Simulation summary

We ran r2SCAN on Ti4Al2ON [P-3m1] and found that its 3d-projected electron count per Ti site in the occupied bands is 2.8, its centre of gravity of the occupied Ti 3d states with respect to the Fermi energy is -2.16 eV, its 3p-projected electron count per Al site in the occupied bands is 2.3, its centre of gravity of the occupied Al 3p states with respect to the Fermi energy is -3.02 eV, its 2p-projected electron count per O site in the occupied bands is 4.9 and its centre of gravity of the occupied O 2p states with respect to the Fermi energy is -7.34 eV.
We ran r2SCAN on beta-NbPd3 [Pmmn] and found that its 4d-projected electron count per Nb site in the occupied bands is 4.0, its centre of gravity of the occupied Nb 4d states with respect to the Fermi energy is -3.08 eV, its 4d-projected electron count per Pd site in the occupied bands is 9.2 and its centre of gravity of the occupied Pd 4d states with respect to the Fermi energy is -3.56 eV.
When K2ScPaSe4 [#10] is calculated with r2SCAN+rVV10, the 4p-projected electron count per Se site in the occupied bands is 4.8 and the centre of gravity of the occupied Se 4p states with respect to the Fermi energy is -3.80 eV.
We ran r2SCAN on Lu11Y5O24 [#5] and found that its 5d-projected electron count per Lu site in the occupied bands is 1.2, its Lu 5d-band center vs. VBM (occupied states) is -2.42 eV, its 4f-projected electron count per Lu site in the occupied bands is 14, its Lu 4f-band center vs. VBM (occupied states) is -1.54 eV, its 4d-projected electron count per Y site in the occupied bands is 1.2 and its Y 4d-band center vs. VBM (occupied states) is -2.45 eV.
When AcCuTh2N4 [Cmcm] is calculated with r2SCAN, the 3d-projected electron count per Cu site in the occupied bands is 9.5, the Cu 3d-band center vs. VBM (occupied states) is -2.11 eV, the 6d-projected electron count per Ac site in the occupied bands is 1.4, the Ac 6d-band center vs. VBM (occupied states) is -2.23 eV, the 5f-projected electron count per Ac site in the occupied bands is 0.4 and the Ac 5f-band center vs. VBM (occupied states) is -1.99 eV.
We ran r2SCAN on RbAcPd2H6 [#15] and found that its 4d-projected electron count per Pd site in the occupied bands is 9.3, its Pd 4d-band center vs. VBM (occupied states) is -2.91 eV, its 1s-projected electron count per H site in the occupied bands is 1.2 and its H 1s-band center vs. VBM (occupied states) is -4.18 eV.
When AgAlTeSe [I212121] is calculated with r2SCAN+rVV10, the 4d-projected electron count per Ag site in the occupied bands is 9.9, the Ag 4d-band center vs. VBM (occupied states) is -3.29 eV, the 3p-projected electron count per Al site in the occupied bands is 1.7, the 5s-projected electron count per Te site in the occupied bands is 1.7, the Te 5s-band center vs. VBM (occupied states) is -11.06 eV and the 5p-projected electron count per Te site in the occupied bands is 4.6.
We ran r2SCAN+U on Ag2NiF5 [#55] and found that its 4d-projected electron count per Ag site in the occupied bands is 9.6, its centre of gravity of the occupied Ag 4d states with respect to the Fermi energy is -1.63 eV, its 3d-projected electron count per Ni site in the occupied bands is 8.1, its centre of gravity of the occupied Ni 3d states with respect to the Fermi energy is -2.22 eV, its 2p-projected electron count per F site in the occupied bands is 5.7 and its centre of gravity of the occupied F 2p states with respect to the Fermi energy is -3.63 eV.
We ran r2SCAN on Au2ZnIn [P4mm] and found that its 5p-projected electron count per In site in the occupied bands is 2.5 and its centre of gravity of the occupied In 5p states with respect to the Fermi energy is -4.07 eV.
We ran r2SCAN+rVV10 on Y4AuTeSe2 [#10] and found that its 4d-projected electron count per Y site in the occupied bands is 2.2, its centre of gravity of the occupied Y 4d states with respect to the Fermi energy is -2.98 eV, its 5d-projected electron count per Au site in the occupied bands is 9.5, its centre of gravity of the occupied Au 5d states with respect to the Fermi energy is -5.18 eV, its 5s-projected electron count per Te site in the occupied bands is 1.6 and its centre of gravity of the occupied Te 5s states with respect to the Fermi energy is -12.67 eV.
We ran r2SCAN on PaRuGa2 [#11] and found that its 4s-projected electron count per Ga site in the occupied bands is 0.9, its centre of gravity of the occupied Ga 4s states with respect to the Fermi energy is -7.15 eV, its 4p-projected electron count per Ga site in the occupied bands is 1.9 and its centre of gravity of the occupied Ga 4p states with respect to the Fermi energy is -3.35 eV.
When Sr2AuZn4Ga3 [#115] is calculated with r2SCAN, the 4p-projected electron count per Ga site in the occupied bands is 3.3 and the centre of gravity of the occupied Ga 4p states with respect to the Fermi energy is -2.31 eV.